DFT results

thulium(III) sulfide (Tm₂S₃) (P-62m)
functional: G0W0 from r²SCAN
remark: 4f levels left out
smallest direct quasiparticle gap from G0W0 on top of r2SCAN: 2.87 eV
direct QP gap minus fundamental QP gap (G_0W_0 from r2SCAN): 0.60 eV